DFT results

With r2SCAN+rVV10, we obtain for AlEt3 adsorbed on fluorinated bixbyite In2O3(111), with 3.4 bridging F per nm² (undissociated, 0.56 molecules/nm²) (remark: at best metastable, as a reacted form is lower in r2SCAN+rVV10) a shortest C_ads–In_surf bond distance of 2.37 Å, a shortest Al_ads–O_surf bond distance of 1.82 Å and a largest Al-C bond length change, adsorbed minus free molecule of 0.276 Å.